First-principles data

Crystal, Symmetry, System, Theory, MLIP-based SCPH lowest static phonon frequency of the superlattice at 1200 K [1/cm], "Static frequency of the softest cell-doubling mode at 1200 K (SCPH, machine-learned potential) [1/cm]", "Static ω(Γ) of the lowest optical branch at T = 1200 K (SCPH, MLIP) [1/cm]", Anharmonicity score σ^A with quantum zero-point fluctuations at 1200 K from SCPH using an MLIP, "Equilibrium volume at 1200 K (SCPH, MLIP) [Å^3/atom]", Vibrational contribution to the free energy at 1200 K by SCPH with a machine-learned force field (MLFF) [meV per atom]
ZrAl, R3̄m, temperature: 1200, "PET-OMAD, anharmonic (SCPH), on a structure that the potential relaxed and DFT didn't", 38, 38, 72, 0.28, 19.34, -451.2